Simulation summary

Crystal; Symmetry; Functional; Density of electronic states g(E) within roughly 0.4 eV on either side of the Fermi level [states/eV per atom]
Ag9Al2Sn; P4/mmm; WC; 0.295